DFT results

InGaZnO₄ (R3m) doped with titanium to 7.7×10²⁰ atoms/cm³ (6.25% of the indium sites), neutral impurities arranged periodically in a crystal with distinct Ga and Zn layers, at the pure host's r2SCAN lattice constants by r2SCAN (remark: not checked against measurements) => mean linear lattice strain if the cell were freed -0.047 %, lattice strain along c if the cell were freed 0.101 %, lattice strain perpendicular to c if the cell were freed -0.121 %, linear lattice strain per dopant density -0.61 Å³, calculated change in the band gap from the dopants' lattice strain alone 0.002 eV